Calculated properties

[r2SCAN+U] monoclinic O4SrW (No. 14): density = 6.96 g/cm³, energy above competing phases = 55 meV/atom; vs lab value: O4SrW (scheelite, I41/a): density 6.35 g/cm³ (calculated from X-ray cell)
[r2SCAN] tetragonal Al4Sb2SeSn (No. 121): density = 4.04 g/cm³, energy above competing phases = 69 meV/atom, cohesive energy = 3.43 eV/atom